Computed values

revPBE run on Ti3Pt3GeSi2 (P-6), on the lattice of Ti3Co3GeSi2 finished: density of states N(E) averaged over approximately EF ± 0.2 eV = 0.558 states/eV per atom
PET-OMAD-S (machine-learned potential) run on ordered TiGa₀.₅Al₀.₅ (Pmmm, orthorhombic), (001)-plane biaxial strain: +2%, cell clamped out of plane finished: total energy per atom referenced to zero strain = 9.783 meV/atom, avg. in-plane stress (+ = tension) = 4.861 GPa
PBE+U run on ordered Zr₀.₇₅Ti₀.₂₅S₂ (Pmm2, orthorhombic) finished: volume = 20.3 A^3/atom
r2SCAN run on Sr₃PCl₃ (Pm3̄m, cubic), lattice parameters set to Ca₃PCl₃ values finished: calculated lowest direct band-gap energy E_dir = 1.357 eV
rSCAN run on ordered WS₁.₅Se₀.₅ (P3m1, trigonal) (remark: doubtful: it includes the strain energy of another functional's geometry) finished: enthalpy of formation = -0.53 eV atom⁻¹
LAK run on Ag3In2CoO6 (C2/m) (remark: doubtful: it includes the strain energy of another functional's geometry) finished: enthalpy of formation = -1.29 eV atom⁻¹
SevenNet-0 (machine-learned potential) run on Sr2ZrTiO6 (P4/mbm) finished: volume = 13.3 A^3/atom
MEAM (force field) run on CoCu3 (Cmmm), +1.5% biaxial strain in the (001) plane finished: total energy per atom referenced to zero strain = 4.297 meV/atom, avg. in-plane stress (+ = tension) = 3.855 GPa